Simulation summary

[r²SCAN] Au3 Cu1 Mg4 (R-3m, No. 166): nearest neighbours (Mg–Au) = 2.72 Å, nearest neighbours (Mg–Cu) = 2.80 Å
[r²SCAN] Ba2 K3 O6 Os1 (C2/m, No. 12): nearest neighbours (Os–O) = 2.02 Å, nearest neighbours (K–O) = 2.62 Å, nearest neighbours (Ba–O) = 2.64 Å
[r²SCAN] Ti6ZnAl5 (Cmmm): nearest neighbours (Al–Al) = 2.78 Å, nearest neighbours (Zn–Al) = 2.78 Å, nearest neighbours (Ti–Ti) = 2.79 Å
[r²SCAN+U+rVV10] Cl8 Co1 Cs1 Fe2 (P-1, No. 2): nearest neighbours (Fe–Cl) = 2.22 Å, nearest neighbours (Co–Cl) = 2.41 Å, nearest neighbours (Cs–Cl) = 3.46 Å
[r²SCAN] Ta2Co3Rh3 (Pmmm): nearest neighbours (Co–Rh) = 2.63 Å, nearest neighbours (Ta–Co) = 2.63 Å
[r²SCAN+rVV10] Bi3 Ca7 N2 (I4/mmm, No. 139): nearest neighbours (Ca–N) = 2.42 Å, nearest neighbours (Ca–Bi) = 3.25 Å
[r²SCAN+rVV10] C12H14CaN4O8 (C2/c, No. 15): nearest neighbours (O–H) = 0.99 Å, nearest neighbours (C–H) = 1.08 Å, nearest neighbours (O–N) = 1.25 Å, nearest neighbours (C–N) = 1.34 Å, nearest neighbours (Ca–O) = 2.35 Å
[r²SCAN] F6 Gd1 K3 (P2_1/c, No. 14): nearest neighbours (Gd–F) = 2.21 Å, nearest neighbours (K–F) = 2.56 Å
[r²SCAN+U] RbCeSn2Cl8 (C2/m): nearest neighbours (Sn–Cl) = 2.50 Å, nearest neighbours (Ce–Cl) = 2.76 Å, nearest neighbours (Rb–Cl) = 3.19 Å
[r²SCAN] Al1 Lu1 O3 (P6_3/mmc, No. 194): nearest neighbours (Al–O) = 1.82 Å, nearest neighbours (Lu–O) = 2.21 Å
[r²SCAN] Cr1 N5 Sr1 U2 (Immm, No. 71): nearest neighbours (Cr–N) = 1.91 Å, nearest neighbours (U–N) = 2.23 Å, nearest neighbours (Sr–N) = 2.88 Å
[r²SCAN+rVV10] RbK3ZnSb2 (P63/mmc): nearest neighbours (Zn–Sb) = 2.47 Å, nearest neighbours (Rb–Zn) = 3.49 Å, nearest neighbours (K–Sb) = 3.50 Å, nearest neighbours (K–K) = 3.88 Å